{"compound": "the reaction Mo(N(CH3)2)4* → Mo(N(CH3)2)3* + N(CH3)2* on Mo(110) precovered with 4.6 O per nm²", "system": "1.75 nm² cell", "method": "harmonic transition-state theory on r2SCAN+rVV10//rev-vdW-DF2", "remark": "the same calculation in rev-vdW-DF2 missed its lab check on clean surfaces' barriers; the barrier may be too high, as the path starts above the reactants' lowest state; the saddle has no imaginary mode on a rigid slab; may be too fast, as any rise to the separated fragments isn't counted", "base-10 logarithm of the forward reaction rate constant in s⁻¹ at 200 °C": 8.2, "base-10 logarithm of the forward reaction rate constant in s⁻¹ at 300 °C": 8.9, "base-10 logarithm of the forward reaction rate constant in s⁻¹ at 400 °C": 9.5, "log₁₀ of the reaction probability per gas-surface collision at 300 °C, without blocking by the layer": 0.0}